RuIr6Ga in P4/mmm, tetragonal
functional: r²SCAN
colour CIELAB (L*): 89
colour CIELAB (a*): -1
colour CIELAB (b*): 2
colour CIELAB (C*): 2

Sc3RuCu2 in P4/mmm, tetragonal
functional: r²SCAN
colour CIELAB (L*): 74
colour CIELAB (a*): -4
colour CIELAB (b*): 6
colour CIELAB (C*): 7

WIr8 in I4/mmm, tetragonal
functional: r²SCAN
colour CIELAB (L*): 87
colour CIELAB (a*): -1
colour CIELAB (b*): 0.00
colour CIELAB (C*): 1

Pd5InBi2 in I4/mmm
functional: r²SCAN
colour CIELAB (L*): 82
colour CIELAB (a*): 0.00
colour CIELAB (b*): 1
colour CIELAB (C*): 1

La6Ge2PS3 in C2/m
functional: r²SCAN+rVV10
colour CIELAB (L*): 60
colour CIELAB (a*): 2
colour CIELAB (b*): -4
colour CIELAB (C*): 5

MgGaAl6 in Amm2, orthorhombic
functional: r²SCAN
colour CIELAB (L*): 95
colour CIELAB (a*): -1
colour CIELAB (b*): -1
colour CIELAB (C*): 1

La6SnAs2Se3 in C2/m, monoclinic
functional: r²SCAN+rVV10
colour CIELAB (L*): 59
colour CIELAB (a*): -2
colour CIELAB (b*): -6
colour CIELAB (C*): 6

ordered BaAg2Ga1.5Al0.5 in P-4m2, tetragonal
functional: r²SCAN
colour CIELAB (L*): 86
colour CIELAB (a*): -1
colour CIELAB (b*): 7
colour CIELAB (C*): 7

Mn5Si3-type Zr5Si3 in P63/mcm
functional: r²SCAN
colour CIELAB (L*): 76
colour CIELAB (a*): 2
colour CIELAB (b*): -1
colour CIELAB (C*): 2

Hf2GaN in R-3m, rhombohedral
functional: r²SCAN
colour CIELAB (L*): 79
colour CIELAB (a*): 2
colour CIELAB (b*): -1
colour CIELAB (C*): 3

Sr2Rh2Al3 in C2/m, monoclinic
functional: r²SCAN
colour CIELAB (L*): 75
colour CIELAB (a*): -2
colour CIELAB (b*): 3
colour CIELAB (C*): 4

CaNiGe in C2/m, monoclinic
functional: r²SCAN
colour CIELAB (L*): 74
colour CIELAB (a*): 4
colour CIELAB (b*): 8
colour CIELAB (C*): 9